r2SCAN meta-GGA predicts that Ga substituting for Ge in Ba3NiGe2O8 (space group P-3m1) (1 in 4) has a lattice parameter a of 5.696 Å, a c-axis length of 7.375 Å, an avg. dopant–NN distance (4 neighbors) of 1.839 Å and an atomic volume change ΔΩ/Ω0 of -0.187 %. r2SCAN meta-GGA gives As substituting for Si in Mg2SiO4 (space group Fd-3m) (1 in 8) a lattice parameter a of 8.108 Å, an avg. dopant–NN distance (4 neighbors) of 1.858 Å and an atomic volume change ΔΩ/Ω0 of 1.753 %. r2SCAN meta-GGA predicts that the point defect W(Mo) (3-fold site) in MoHfCN (space group P31m) (site fraction 1/9) has a lattice parameter a of 5.290 Å, a c-axis length of 5.912 Å, an avg. dopant–NN distance (3 neighbors) of 1.979 Å and an atomic volume change ΔΩ/Ω0 of 0.110 %. DFT (PBEsol) gives Pd7BiAs2 (space group Fmmm) a lattice parameter a of 5.771 Å, a b-axis lattice constant of 5.776 Å, a c-axis length of 19.97 Å, a D_calc of 11.02 g/cm3, a nearest-neighbor distance averaged over all atoms of 2.563 Å and an avg. distance from Bi to its 12 NNs of 2.914 Å. r2SCAN meta-GGA predicts that the point defect Fe(Pt) (site 1 of 2) in a sheet of Pt₂SnTiSe₈ (site fraction 1/6) has a lattice parameter a of 3.697 Å, a b-axis lattice constant of 12.56 Å, a vertical distance between the top and bottom atoms of 3.190 Å, an avg. dopant–NN distance (6 neighbors) of 2.444 Å and a ΔA_atom/A_atom of -0.402 %. r2SCAN meta-GGA predicts that Al₄SrBa (space group F4̄3m) has a lattice parameter a of 8.395 Å. r2SCAN meta-GGA gives Ni₇PdGe₄ (space group Pm) a lattice parameter a of 5.158 Å, a b-axis lattice constant of 3.815 Å and a c-axis length of 7.337 Å. DFT (PBEsol) gives Si substituting for C in ScMnFe2C (space group P4/mmm) (1 in 8) a lattice parameter a of 3.856 Å, a c-axis length of 3.843 Å, an avg. dopant–NN distance (6 neighbors) of 2.108 Å and an atomic volume change ΔΩ/Ω0 of 3.940 %. r2SCAN meta-GGA gives the point defect Te(Cu) in chalcopyrite AlCuS₂ (site fraction 1/8) a lattice parameter a of 5.386 Å, a c-axis length of 10.51 Å, an avg. dopant–NN distance (4 neighbors) of 2.713 Å and an atomic volume change ΔΩ/Ω0 of 3.951 %. r2SCAN meta-GGA predicts that Re substituting for Mg in MgO (space group Fm-3m) (1 in 27) has a lattice parameter a of 4.214 Å, an avg. dopant–NN distance (6 neighbors) of 2.185 Å and an atomic volume change ΔΩ/Ω0 of 0.679 %. r2SCAN+D3(BJ) gives the point defect Bi(Se) (site 2 of 5) in Pt₅SSe₅Te₄ (space group P3m1) (site fraction 1/15) a lattice parameter a of 3.864 Å, a c-axis length of 25.83 Å, an avg. dopant–NN distance (3 neighbors) of 2.734 Å and an atomic volume change ΔΩ/Ω0 of 0.756 %. r2SCAN meta-GGA predicts that W4MoGe5Si5 (space group P1) has a lattice parameter a of 4.622 Å, a b-axis lattice constant of 6.531 Å and a c-axis length of 8.003 Å.